Computed values

compound; symmetry; case; method; remark; E_f [eV/atom]
orthorhombic HfSi3O8; Cmmm, no. 65; -; DFT (PBEsol); doubtful: it includes the strain energy of another functional's geometry; -2.9
trigonal Al2NbTi3C2; P-3m1, no. 164; ordered, space group P-3m1, 17% unlike pairs; SevenNet-l3i5 (machine-learned potential); -; -0.7
rhombohedral WIn6O12; R-3, no. 148; -; DFT (PBE); doubtful: it includes the strain energy of another functional's geometry; -1.7
rhombohedral SnNi4Si3; R3, no. 146; -; MACE-MPA-0 (machine-learned potential); -; -0.3
orthorhombic In2PAs; Ima2, no. 46; -; r2SCAN meta-GGA; -; -0.4
orthorhombic SnVS4; Cmmm, no. 65; -; DFT (PBE); doubtful: it includes the strain energy of another functional's geometry; -0.4
tetragonal SnSiO4; I41/amd, no. 141; -; PW91; -; -2.0
Ru2IrNiSi8; R3m; -; vdW-DF-cx; doubtful: it includes the strain energy of another functional's geometry; -0.3
trigonal Al4Ga2NAs5; P3m1, no. 156; -; DFT (PBE); doubtful: it includes the strain energy of another functional's geometry; -0.3
monoclinic ZnMg3O4; P21/m, no. 11; -; DFT (PBE); -; -2.4
rhombohedral TaAlK4Cl12; R-3m, no. 166; -; DFT (PBEsol); -; -1.8
orthorhombic B6N5As; Amm2, no. 38; -; PET-OMAD-S (machine-learned potential); doubtful: it includes the strain energy of another functional's geometry; -0.7
monoclinic PtVS4; C2/m, no. 12; -; vdW-DF2; doubtful: it includes the strain energy of another functional's geometry; -0.7
trigonal GaScN2; P3m1, no. 156; -; DFT (PBE); -; -1.0
tetragonal Co4Eu2Si3Ge; P4mm, no. 99; -; PBE+U; -; -0.5
orthorhombic Pb3C2Ge; Imm2, no. 44; -; PBE+D3; -; 1.2